crystal, system, functional, remark, Fermi contact term of the ¹H hyperfine interaction [MHz], weakest principal hyperfine coupling to the hydrogen-1 nucleus [MHz], ¹H hyperfine coupling tensor principal component (intermediate in magnitude) [MHz], principal value of A(¹H) with the largest magnitude [MHz]
Ga₂O₃ (amorphous), "H atom (neighbours Ga at 1.65 Å (which has 5 O), Ga at 1.81 Å (3 O); nearest O at 2.45 and 2.54 Å) at an O vacancy holding one H (charge 0; as H on metal; the missing O was bonded to 3 Ga; nearest metals Ga at 1.7 Å, Ga at 1.8 Å, Ga at 1.9 Å, Ga at 3.3 Å and Ga at 3.3 Å)", HSE06 on r²SCAN geometries, not checked against measurements; a learned potential made the glass; this form is never the stable one in HSE06, 93, 84.0, 88.0, 107
low-density a-InGaZnO₄ (ρ = 4.75 g/cm³), "H atom (neighbours Ga at 1.59 Å (which has 3 O), In at 2.25 Å (4 O); nearest O at 2.66 and 2.77 Å) at an O vacancy holding one H (charge 0; as H on metal; the missing O was bonded to 2 In and 1 Ga; nearest metals Ga at 1.6 Å, In at 2.3 Å, In at 3.2 Å, Ga at 3.3 Å and In at 3.6 Å)", DFT-r2SCAN, not checked against measurements; a learned potential made the glass; this form is never the stable one in HSE06, 7.1, 5.8, 6.6, 8.9
amorphous oxide of In and Zn in the atomic ratio 1:1, "H atom (neighbours Zn at 1.71 Å (which has 4 O), In at 2.09 Å (5 O); nearest O at 2.23 and 2.47 Å) with the most spin in its sphere at interstitial H (charge 0; as H on metal; nearest metals Zn at 1.7 Å, In at 2.1 Å, Zn at 2.4 Å, Zn at 2.9 Å and In at 3.0 Å)", HSE06 on r²SCAN geometries, a learned potential made the glass; the structure isn't a minimum in HSE06; this form is never the stable one in HSE06, 862, 860, 861, 865
a-InGaZnO (In:Ga:Zn = 2:1:1), "H atom (neighbours Zn at 1.67 Å (which has 3 O), In at 1.83 Å (4 O); nearest O at 2.32 and 2.72 Å) at an O vacancy holding one H (charge 0; as H on metal; the missing O was bonded to 3 In and 1 Zn; nearest metals Ga at 1.7 Å, In at 1.8 Å, In at 2.3 Å, Zn at 2.9 Å and In at 3.6 Å)", LAK on r²SCAN geometries, not checked against measurements; a learned potential made the glass; this form is never the stable one in HSE06, 8.5, 7.0, 7.7, 10.9
amorphous oxide of In and Zn in the atomic ratio 1:3, "H atom (neighbours Zn at 1.68 Å (which has 3 O), Zn at 1.78 Å (3 O); nearest O at 2.66 and 2.71 Å; H at 1.98 Å) with the most spin in its sphere at an O vacancy holding two H (charge +1; as two H on metals; the missing O was bonded to 1 In and 3 Zn; nearest metals Zn at 1.9 Å, Zn at 2.1 Å, Zn at 2.2 Å, In at 2.4 Å and Zn at 3.0 Å)", DFT-r2SCAN, a learned potential made the glass; the structure isn't a minimum in HSE06; this form is never the stable one in HSE06, 465, 464, 464, 468
a-InGaZnO (In:Ga:Zn = 5:1:6), "H atom (neighbours Zn at 1.71 Å (which has 4 O); nearest O at 2.17 and 2.43 Å) with the most spin in its sphere at an O vacancy holding two H (charge +1; as two H on metals; the missing O was bonded to 2 In and 1 Ga; nearest metals Ga at 1.7 Å, In at 2.1 Å, Zn at 3.1 Å, In at 3.3 Å and Zn at 3.3 Å)", HSE06 on r²SCAN geometries, a learned potential made the glass; the structure isn't a minimum in HSE06; this form is never the stable one in HSE06, 967, 963, 968, 970
amorphous oxide of Ga and Zn in the atomic ratio 2:1, "H atom (neighbours Zn at 1.71 Å (which has 3 O), Ga at 1.76 Å (4 O); nearest O at 2.45 and 2.56 Å) at an O vacancy holding one H (charge 0; as H on metal; the missing O was bonded to 2 Ga and 2 Zn; nearest metals Zn at 1.7 Å, Ga at 2.1 Å, Zn at 2.4 Å, Ga at 2.5 Å and Ga at 3.5 Å)", HSE06 on r²SCAN geometries, not checked against measurements; a learned potential made the glass; this form is never the stable one in HSE06, 2.9, 1.8, 2.1, 4.8
amorphous Ga-Zn oxide (Ga:Zn = 1:5), "H atom (neighbours Zn at 1.60 Å (which has 3 O), Zn at 1.86 Å (4 O); nearest O at 2.54 and 2.59 Å) at an O vacancy holding one H (charge 0; as H on metal; the missing O was bonded to 4 Zn; nearest metals Zn at 1.9 Å, Zn at 1.9 Å, Zn at 1.9 Å, Zn at 2.7 Å and Zn at 2.9 Å)", HSE06 on r²SCAN geometries, not checked against measurements; a learned potential made the glass; it may ionize in a larger cell; this form is never the stable one in HSE06, 78.9, 73.9, 74.4, 88.3
a-InGaZnO (In:Ga:Zn = 1:1:2), "H atom (neighbours Zn at 1.67 Å (which has 4 O), In at 2.19 Å (5 O); nearest O at 2.17 and 2.40 Å) with the most spin in its sphere at interstitial H (charge 0; as H on metal; nearest metals Zn at 1.7 Å, In at 2.2 Å, Zn at 2.4 Å, Zn at 2.6 Å and Zn at 3.2 Å)", DFT-r2SCAN, a learned potential made the glass; the structure isn't a minimum in HSE06; this form is never the stable one in HSE06, 728, 724, 727, 731
amorphous In-Ga oxide (In:Ga = 1:5), "H atom (neighbours Ga at 2.07 Å (which has 5 O), Ga at 2.07 Å (4 O); nearest O at 2.23 and 2.26 Å) with the most spin in its sphere at interstitial H (charge 0; as H on metal; nearest metals Ga at 2.1 Å, Ga at 2.1 Å, Ga at 2.6 Å, Ga at 3.0 Å and Ga at 3.1 Å)", HSE06 on r²SCAN geometries, a learned potential made the glass; this form is never the stable one in HSE06, 1214, 1208, 1215, 1220
amorphous oxide of Ga and Zn in the atomic ratio 5:1, "H atom (no metal; nearest O at 2.62 and 2.70 Å; H at 0.746 Å) at an O vacancy holding two H (charge +1; as H2; the missing O was bonded to 3 Ga; nearest metals Ga at 1.7 Å, Ga at 2.6 Å, Ga at 2.8 Å, Ga at 2.9 Å and Ga at 3.4 Å)", DFT-r2SCAN, not checked against measurements; a learned potential made the glass; this form is never the stable one in HSE06, 12, 10.1, 10.8, 15.0
amorphous In-Ga-Zn oxide (In:Ga:Zn = 2:1:2), "H atom (neighbours Zn at 1.75 Å (which has 4 O), Zn at 1.82 Å (3 O); nearest O at 2.33 and 2.44 Å) with the most spin in its sphere at interstitial H (charge 0; as H on metal; nearest metals Zn at 1.7 Å, Zn at 1.8 Å, In at 2.9 Å, In at 3.3 Å and In at 3.5 Å)", HSE06 on r²SCAN geometries, a learned potential made the glass; the structure isn't a minimum in HSE06; this form is never the stable one in HSE06, 866, 863, 865, 870
amorphous Ga-Zn oxide (Ga:Zn = 1:1), "H atom (neighbours Ga at 1.59 Å (which has 4 O), Zn at 1.91 Å (3 O); nearest O at 2.83 and 2.83 Å) at an O vacancy holding one H (charge 0; as H on metal; the missing O was bonded to 2 Ga and 1 Zn; nearest metals Ga at 1.9 Å, Ga at 1.9 Å, Zn at 2.0 Å, Ga at 3.6 Å and Ga at 3.6 Å)", LAK on r²SCAN geometries, not checked against measurements; a learned potential made the glass; it may ionize in a larger cell; this form is never the stable one in HSE06, 52.8, 43.6, 45.6, 69.2
amorphous oxide of Ga and Zn in the atomic ratio 1:2, "H atom (neighbours Ga at 1.69 Å (which has 3 O), Zn at 1.75 Å (3 O); nearest O at 2.65 and 2.75 Å) at an O vacancy holding one H (charge 0; as H on metal; the missing O was bonded to 1 Ga and 2 Zn; nearest metals Ga at 1.8 Å, Zn at 1.9 Å, Zn at 2.1 Å, Zn at 3.0 Å and Ga at 3.4 Å)", DFT-r2SCAN, not checked against measurements; a learned potential made the glass; this form is never the stable one in HSE06, -0.5, -1.1, 1.1, -1.6
amorphous oxide of In and Zn in the atomic ratio 1:5, "H atom (neighbours Zn at 1.67 Å (which has 4 O), Zn at 1.74 Å (3 O); nearest O at 2.39 and 2.40 Å) with the most spin in its sphere at interstitial H (charge 0; as H on metal; nearest metals Zn at 1.7 Å, Zn at 1.7 Å, Zn at 2.4 Å, Zn at 2.5 Å and Zn at 2.9 Å)", DFT-r2SCAN, a learned potential made the glass; the structure isn't a minimum in HSE06; this form is never the stable one in HSE06, 633, 632, 633, 634
amorphous In-Ga-Zn oxide (In:Ga:Zn = 4:1:1), "H atom (neighbours Ga at 1.79 Å (which has 4 O), In at 1.84 Å (5 O); nearest O at 2.47 and 2.49 Å) at an O vacancy holding one H (charge 0; as H on metal; the missing O was bonded to 1 In and 2 Ga; nearest metals In at 1.9 Å, Zn at 2.0 Å, In at 2.4 Å, In at 2.5 Å and Ga at 3.4 Å)", HSE06 on r²SCAN geometries, not checked against measurements; a learned potential made the glass; the structure isn't a minimum in HSE06; this form is never the stable one in HSE06, 8, 7.2, 7.4, 9.3